Computed values

orthorhombic HfWO5 [Pmn2_1] was studied in PW91, where its me* equals 0.75 m_e.
Within LDA, L12 Ag3Au is found to have an E_form of 0.0 eV atom⁻¹.
Within r2SCAN, monoclinic Pd3IrPt2Ge3 [Pm] (+1.5% isotropic strain within the (010) plane) is found to have a V/N of 15 A^3/atom.
Within PBE, monoclinic alumina (Al2O3) [C2/m] (in the unit cell of Ga2O3) is found to have a computed energy gap of 3.7 eV. In experiments on unstrained Al2O3 (θ, C2/m), the band gap is 7.4 eV.
bridgmanite (magnesium metasilicate) (under 2.5 GPa) was studied in GLLB-SC, where its computed energy gap equals 9.7 eV. Experiment gives MgSiO3 (enstatite, Pbca) at ambient pressure a band gap of 8.8 eV (300 K, normal-incidence specular reflectance).
rhombohedral MgGePAs [R3m] was studied in vdW-DF-cx, where its N(E) within ~0.2 eV of EF equals 0.342 states/eV per atom.
Within PBE+D3(BJ), rhombohedral ordered InSe0.5S0.5 [R3m] ([0001] axis strained by +1.5%, remaining dimensions unchanged) is found to have an energy relative to the unstrained structure of 0.569 meV atom⁻¹ and a uniaxial tensile stress (negative in compression) of 0.465 GPa.
Within HSE06, a two-dimensional crystal of Hf2TiS3Se3 is found to have a computed energy gap of 1.1 eV.
Within GLLB-SC, trigonal ordered GaTe0.25Se0.625S0.125 [P3m1] (uniaxially strained by -0.5% along [11-20]) is found to have a computed energy gap of 0.7 eV.
Within PBE+D3(BJ), monoclinic Cd2SbPTe6 [Cm] is found to have a unit-cell parameter a of 7.197 Å, a b-axis length of 12.86 Å, a unit-cell parameter c of 6.486 Å, a D_calc of 6.449 g/cc, an avg. NN distance rNN of 2.745 Å and an interaxial angle β in the conventional cell of 101.3 deg.
GaBO3 [R-3c] (on the lattice of AlBO3) was studied in r2SCAN, where its computed lowest direct bandgap equals 6.178 eV.
Within r2SCAN, AlGa2P3 [P3m1] is found to have a computed energy gap of 1.9 eV.